Calculated properties

compound; symmetry; system; method; G0W0 electron affinity of the most stable surface [eV]; G0W0 ionization potential of the most stable surface [eV]
Sr2As2O7 (strontium pyroarsenate); C2/m; (110) face; G₀W₀@r²SCAN, with the vacuum from r²SCAN; 1.10; 7.99